GaAlAsSb (space group Pmc21) by PBEsol -> lowest zone-center optical phonon frequency (negative if imaginary) 45.81 cm^-1
tetragonal Au4Cu4Ge (space group No. 139) by PET-MAD-S 1.6 (machine-learned potential) -> lowest zone-center optical phonon frequency (negative if imaginary) -26.94 cm^-1
CaMgIn (space group P4/nmm) by MACE-MPA-0 (machine-learned potential) -> lowest zone-center optical phonon frequency (negative if imaginary) 65.91 cm^-1
tetragonal FePt4 (space group No. 87) by PBEsol -> lowest zone-center optical phonon frequency (negative if imaginary) 101.4 cm^-1
Pb5SSe2Te2 (space group I4mm) by PET-OMat-S (machine-learned potential) -> lowest zone-center optical phonon frequency (negative if imaginary) -59.61 cm^-1
AgCuSb (space group I4/mmm) by PBEsol -> lowest zone-center optical phonon frequency (negative if imaginary) 62.40 cm^-1
monoclinic Ta5WC6 (space group No. 12) by PBEsol -> lowest zone-center optical phonon frequency (negative if imaginary) 65.76 cm^-1
tetragonal Hf5Co4Pd (space group No. 123) by PBEsol -> lowest zone-center optical phonon frequency (negative if imaginary) 35.93 cm^-1
monoclinic Ba2Mg2Ga (space group No. 15) by PBEsol -> lowest zone-center optical phonon frequency (negative if imaginary) 50.42 cm^-1
Zr2Co3Si4 (space group Cmce) by PBEsol -> lowest zone-center optical phonon frequency (negative if imaginary) 31.90 cm^-1
orthorhombic MgSi2O5 (space group No. 63) by SevenNet-l3i5+D3(BJ) (machine-learned potential) -> lowest zone-center optical phonon frequency (negative if imaginary) 150.5 cm^-1
orthorhombic Al3PAs2 (space group No. 44) by MACE-MPA-0+D3(BJ) (machine-learned potential) -> lowest zone-center optical phonon frequency (negative if imaginary) 99.77 cm^-1
tetragonal PtCuGa4 (space group No. 123) by PBEsol -> lowest zone-center optical phonon frequency (negative if imaginary) 81.13 cm^-1
orthorhombic CdHg2STe2 (space group No. 36) by Stillinger-Weber (force field) -> lowest zone-center optical phonon frequency (negative if imaginary) 46.11 cm^-1
TiTaFeCo (space group F-43m) by MACE-MPA-0 (machine-learned potential) -> lowest zone-center optical phonon frequency (negative if imaginary) 161.9 cm^-1
monoclinic ordered MoSSe0.5Te0.5 (space group No. 6) by rVV10 -> lowest zone-center optical phonon frequency (negative if imaginary) 114.2 cm^-1
rhombohedral InSbSe2 (space group No. 166) by PET-OMAD-S (machine-learned potential) -> lowest zone-center optical phonon frequency (negative if imaginary) 64.48 cm^-1
RuCuZn2 (space group Fm-3m) by PET-OMat-S (machine-learned potential) -> lowest zone-center optical phonon frequency (negative if imaginary) 153.0 cm^-1
tetragonal PdAuSn (space group No. 107) by PBEsol -> lowest zone-center optical phonon frequency (negative if imaginary) 95.56 cm^-1
tetragonal PtAuSn4 (space group No. 123) by PET-MAD-S 1.6 (machine-learned potential) -> lowest zone-center optical phonon frequency (negative if imaginary) 59.27 cm^-1
orthorhombic Ag5Se2S (space group No. 44) by PET-OMAD-S (machine-learned potential) -> lowest zone-center optical phonon frequency (negative if imaginary) 26.15 cm^-1
ZrNbNiSi2 (space group C2/m) by PET-OMat-S (machine-learned potential) -> lowest zone-center optical phonon frequency (negative if imaginary) 129.0 cm^-1
Mg3YSc3 (space group P63/m) by PBEsol -> lowest zone-center optical phonon frequency (negative if imaginary) 61.79 cm^-1
tetragonal Mg3La4Sc (space group No. 123) by PET-OMat-S (machine-learned potential) -> lowest zone-center optical phonon frequency (negative if imaginary) 48.02 cm^-1
tetragonal ScRu2P2 (space group No. 139) by PET-OMat-S (machine-learned potential) -> lowest zone-center optical phonon frequency (negative if imaginary) 112.6 cm^-1
MnPd4Cu4 (space group I4/mmm) by MACE-MPA-0 (machine-learned potential) -> lowest zone-center optical phonon frequency (negative if imaginary) 111.8 cm^-1
tetragonal Cu8Se (space group No. 139) by PET-MAD-S 1.6 (machine-learned potential) -> lowest zone-center optical phonon frequency (negative if imaginary) 89.22 cm^-1
tetragonal YAuBi2 (space group No. 129) by PET-OMat-S (machine-learned potential) -> lowest zone-center optical phonon frequency (negative if imaginary) 31.63 cm^-1
rhombohedral TaW2Mo2 (space group No. 166) by PET-OMat-S (machine-learned potential) -> lowest zone-center optical phonon frequency (negative if imaginary) 160.5 cm^-1
monoclinic InAuZrTe3 (space group No. 11) by PBEsol -> lowest zone-center optical phonon frequency (negative if imaginary) 31.82 cm^-1
monoclinic ScAu8Ag2 (space group No. 12) by PBEsol -> lowest zone-center optical phonon frequency (negative if imaginary) 59.93 cm^-1
cubic MgRhNiIn (space group No. 216) by PBEsol -> lowest zone-center optical phonon frequency (negative if imaginary) 146.8 cm^-1